Compound, Symmetry, System, Theory, Remark, Result
Ba2CaLaTe4, "P2/m, #10", -, r2SCAN, -, incompressibility 39 GPa
Ba2SrLu2O5Te, "I4/mmm, #139", -, r2SCAN, -, Sr3Lu2O5Te–Ba3Lu2O5Te mixing energy (P4/mmm endmembers as reference) -17.42 meV/atom
LaAu2ZnGa2 (11-20) surface, "P-3m1, #164", 8.7 Å thin film, PBEsol, -, surface energy γ 1.08 J/m²
K3ZnH5, I4/mcm, -, PBEsol, -, calculated bandgap energy 3.52 eV
MgGeSn2O6, "R3, #146", "Ga_Sn (site 2 of 2), site fraction 1/8", PBEsol, doubtful: the cell isn't fully relaxed, M_tot per cell 0.994 μB; max. atomic spin moment m_s 0.109 μB
Ba2SbSnP (0 1 0) surface, "P21/m, #11", 6.9 Å thin film, r2SCAN, -, electron affinity 2.54 eV
Hf3Zr2SSe9, "Cm, #8", -, HSE06+D3, -, calculated E_g (direct) 1.301 eV
CuBO2, "I-42d, #122", "Pb_B, site fraction 1/10", r2SCAN, -, ΔE_sub 5.46 eV